reactant complex of the gas-phase ligand exchange Rh(acac)3 + BH3 → RhH(acac)2 + BH2OC(CH3)(CHC(CH3)(O)), singlet; acac: acetylacetonate by ωB97X-D3(BJ) => boron–oxygen distance for the bond that the reaction forms 1.65 angstrom, Mayer bond index of the B-O bond that the reaction creates 0.47
gaseous AlH(OH)2, name: hydridodihydroxoaluminium by PBE0-D3(BJ)//ωB97X-D3(BJ) (remark: not checked against measurements; a structure keeps a stray imaginary mode) => adiabatic ionization energy 10.51 eV
an isolated pair of neutral Ne and Y atoms, lowest electronic state found by scalar-relativistic r2SCAN => energy difference ΔE between the second-lowest and lowest electronic configurations found at a separation of 0.25 Å 0.41 eV, energy difference ΔE between the second-lowest and lowest electronic configurations found at a separation of 0.3 Å 0.80 eV, energy difference ΔE between the second-lowest and lowest electronic configurations found at a separation of 0.7 Å 0.62 eV, energy difference ΔE between the second-lowest and lowest electronic configurations found at a separation of 0.8 Å 0.66 eV, energy difference ΔE between the second-lowest and lowest electronic configurations found at a separation of 0.9 Å 0.26 eV, energy difference ΔE between the second-lowest and lowest electronic configurations found at a separation of 1 Å 0.24 eV
monoclinic hafnia (P21/c), osmium on the hafnium site, spin magnetic moments of 1 and 2 μB in charge states +3 and +2, respectively by r²SCAN (remark: the host also self-traps holes; such energies were too low in their lab check) => E_abs for hole photoemission to the valence band from q = +3 (vertical) 0.76 eV
gas-phase dissociation Hf(NMe2)3(OEt) → Hf(NMe2)3 + OEt by B2GP-PLYP-D3(BJ)//ωB97X-D3(BJ) (remark: not checked against measurements; a structure keeps a stray imaginary mode) => bond strength (BDE, 0 K) 5.36 eV
hydroxylated bixbyite In2O3(111) slab with 3.4 OH_br per nm² plus 0.6 adsorbed HCl per nm², 1.78 nm² surface cell by r2SCAN+rVV10 (remark: a rebuilt layer, which a real surface needn't reach; from a provisional projection) => Cl-In ICOHP (avg.), added Cl attached to 2 In -2.70 eV, mean Cl-In bond order (ICOBI) for added Cl bonded to 2 In 0.38
α-cristobalite SiO2(101) surface with 4.9 single silanol groups per nm², C atom (in a molecule with no bond to the surface; bonded to H, C and N; one of 2 alike) of intact adsorbed imidazole, θ = 0.61 nm⁻² by PBEsol ΔSCF on r2SCAN+rVV10 geometries (remark: its lab check passed, but had no case like this) => binding energy Eb of the carbon 1s level with respect to the vacuum level of the surface without adsorbates (calibrated to one measured line) 290.83 eV
Ti–Ti pair (neutral atoms, isolated), energies in the center-of-mass system, collision at zero impact parameter, lowest state found by scalar-relativistic PBE0 (remark: not checked against measurements) => distance of closest approach r0 at E = 1000 eV 0.4895 angstrom, distance of closest approach r0 at E = 3000 eV 0.328 angstrom
corundum (aluminum oxide), carbon on the aluminum site, charge +3, C1 but nearly C3 symmetry, local vibrational mode: the highest of 3 by PBEsol at r2SCAN's lattice (remark: its lab check passed, but had no case like this) => harmonic frequency ω 1387 cm⁻¹
the reaction Sc(Me-amd)Cp2* → Sc(cyclo[CCHCHCHCH])(Me-amd)(Cp)* + H* on Al/Sc-terminated Al3Sc(111), Me-amd: N,N'-dimethylacetamidinate by harmonic transition-state theory on rev-vdW-DF2 (remark: this method missed its lab check on barriers; a lower path, on which other bonds change too, may exist) => log10(k1/s⁻¹), forward step, T = 200 °C 4.2, log10(k1/s⁻¹), forward step, T = 300 °C 5.8, log10(k1/s⁻¹), forward step, T = 400 °C 7.0, log10 of the reverse rate coefficient in s⁻¹ per surface site at 300 °C, for unit coverages of the reacting species -3.8, log10 of the probability of reaction per surface impingement from the gas at 300 °C -3.0
EtSH adsorbed on bare Si(100), with buckled dimers (p(2×2)), undissociated, 0.85 molecules/nm² by r2SCAN+rVV10 (remark: at best metastable, as a reacted form is lower in r2SCAN+rVV10) => shortest bond from adsorbate S to surface Si 2.31 angstrom, largest change in d(S–H) from the free to the adsorbed molecule 0.029 angstrom
vanadium disilicide (VSi2) (P6222), (10-13) facet, outer planes as cut: Si2/V/Si2/Si at depths of 0.0/0.3/0.6/0.9 Å by optB88-vdW//rev-vdW-DF2 (remark: not checked against measurements) => surface energy γ (at mid-range chemical potentials) 2.32 J m⁻²
interstitial N at the Σ3 (111)[1-10] symmetric tilt grain boundary in CsCl-type IrAl, one solute atom per 0.62 nm² by GGA-PBEsol (remark: not checked against measurements; the fracture surfaces are metastable) => solute-induced change in the work of separation per solute atom in the Rice-Wang model, lowest-energy site on either fracture surface (negative = embrittling) -0.46 eV
regular Al-O bond near the interface of Al2O3 on GaN(0001), 1.6 Å into the amorphous Al2O3 from interface 1, the Ga face, (0001), of GaN against Al2O3, total charge 0, reaction: among the atoms of Al-O + HF, a step that breaks O-Al, Al-O and O-Al and forms Ga-O, O-Al, O-Al, O-Al, Al-O and Al-F by HISS + transition-state theory with a kT/h prefactor (remark: one path at one site in one model; a more direct path may be much lower; not checked against measurements) => log10 of the forward rate per second (at 125 °C) -0.4, log10 of the forward rate per second (at 400 °C) 5.3, log10 of the reverse rate per second (at 125 °C) -3.8, log10 of the reverse rate per second (at 400 °C) 3.3
gaseous In(NMe3), name: (trimethylamine)indium by ωB97M-V//ωB97X-D3(BJ) => In 5p contribution to the hole orbital after ionisation without geometry relaxation 92 %, share of the vertical-ionization hole orbital not accounted for by the isolated atoms' occupied shells 7 %, r.m.s. radius of the orbital that loses an electron on vertical ionisation 2.2 angstrom
the gas-phase dissociative ionization e⁻ + SiCl2(SMe2) → SiCl(SMe2)⁺ + Cl + 2 e⁻ by ωB97M-V//ωB97X-D3(BJ) (remark: not checked against measurements) => thermochemical onset at 0 K 10.44 eV
surface reaction *SiO → *O + *Si on the Mo(110) surface already carrying 10.7 oxygen atoms per nm², surface cell area 1.12 nm² by harmonic transition-state theory on r2SCAN+rVV10//rev-vdW-DF2 (remark: the same calculation in rev-vdW-DF2 missed its lab check on clean surfaces' barriers; the layer has a lower arrangement that the search missed; the saddle has no imaginary mode on a rigid slab; the layer rearranges into a higher form than its reference, and a lower one may exist; any barrier to entering the layer is left out) => log10 of the reactive sticking probability at 300 °C, assuming no blocking by the layer 0.0
benzotriazole adsorbed on hydroxylated monoclinic ZrO2(-111), with 4.5 bridging OH per nm², coverage 0.75 per nm², reacted: split into C6H4N3 (on Zr) and H (on O), 1 N-H bond opened by RPBE-D3//r2SCAN+rVV10 (remark: not checked against measurements; other products may be lower) => energy change on reactive adsorption of the gas-phase molecule (negative if exothermic) -1.79 eV
gas-phase reaction Fe(hfac)3 → Fe(hfac)2 + hfac, hfac: hexafluoroacetylacetonato by ωB97M-V//PBE0-D3(BJ) (remark: not checked against measurements; a ground state's spin is unsure) => bond dissociation enthalpy, ΔH_298 216.1 kJ/mol, reaction Gibbs energy, ΔrG, at T = 298 K and p = 1 bar 153 kJ/mol, reaction Gibbs energy, ΔrG, at T = 500 K and p = 1 bar 108 kJ/mol, reaction Gibbs energy, ΔrG, at T = 700 K and p = 1 bar 62 kJ/mol
a-In-Ga-Zn-O (In:Ga:Zn = 5:1:3) containing an H_i defect, averaged over sites by r²SCAN (remark: a learned potential made the glass; probably too shallow; leaves out levels buried in the valence band, so may be too shallow) => EKS(H, occupied) − EC at charge state -1 -0.73 eV
4H-silicon carbide, oxygen interstitial defect next to a silicon antisite on the carbon site, 4H polytype, +2 charge state, C1 symmetry by HSE06 at r2SCAN's lattice => average distance between the defect O atom and 3 neighboring Si atoms 1.724 angstrom, 2nd-shortest Si-O bond distance at the defect site 1.721 angstrom
amorphous InGaZnO4 of low density (5.24 g/cm³), O atom (bonded to 2 Ga and 1 Zn at 1.82 to 2.07 Å), defect-free, quenched sample 2 by HSE06 on r2SCAN geometries (remark: such values missed their lab check; a learned potential made the glass; the sign means little, as η is near 1) => ¹⁷O QCC (C_Q) -4.87 MHz
gas-phase reaction Pd(MeCp)(allyl) → Pd(MeCp) + allyl by a collision-limit estimate on r2SCAN-D4//PBE0-D3(BJ) (remark: not checked against measurements) => common logarithm of an upper bound on the high-pressure-limit rate constant in s⁻¹ at 200 °C -13.3, common logarithm of an upper bound on the high-pressure-limit rate constant in s⁻¹ at 300 °C -7.4, common logarithm of an upper bound on the high-pressure-limit rate constant in s⁻¹ at 400 °C -3.3
nickel monosilicide (NiSi) (Pnma), randomly distributed Pt_Ni substitutional defects, 12.0 defects per 100 lattice sites, i.e. 24% of the Ni sublattice by GGA-PBEsol => atomic RMSD from ideal lattice sites 0.09 angstrom, largest principal strain against the perfect crystal at equal volume (in any cell, uncertain by up to 2 points) 0.2 %